Within r2SCAN meta-GGA, Al2 Ba1 O6 Zr1 (space group P-1) is found to have a formation energy of -3.43 eV per atom. Within r2SCAN meta-GGA, Mg1 N1 Nb1 O5 Sc2 (space group P1) is found to have a calculated density of 4.34 g/cm^3 and a cohesive energy (E<sub>coh</sub>) of 6.54 eV per atom. Within r2SCAN meta-GGA, ordered Mg<sub>0.5</sub>Zn<sub>2.5</sub>Ir (space group Amm2) is found to have a modulus of elasticity in shear of 46 GPa and a Young's modulus of elasticity of 125 GPa. an O1 Ta3(11-23) slab (space group R-3c) was studied in r2SCAN meta-GGA, where its surface energy per unit area equals 1.93 J/m². Ca1 Ge4 In3 (space group P2/c) was studied in r2SCAN meta-GGA, where its formation energy equals -0.16 eV per atom. Cd1 Li5 Mn4 Rb5 Se10 (space group Cm) was studied in r2SCAN+rVV10, where its bulk elastic modulus equals 27 GPa. Within DD-r2SCANH with spin-orbit coupling, I4 Nb2 O3 (space group C2/c) is found to have a calculated VBM–CBM gap of 1.69 eV. Au1 Bi4 Ni1 Sn2 (space group P3m1) was studied in r2SCAN+rVV10, where its calculated density equals 10.18 g/cm^3, its signed distance to the hull of all other phases (positive above) equals 51 meV per atom, its cohesive energy (E<sub>coh</sub>) equals 3.29 eV per atom and its DOS at the Fermi level equals 0.39 per eV per atom.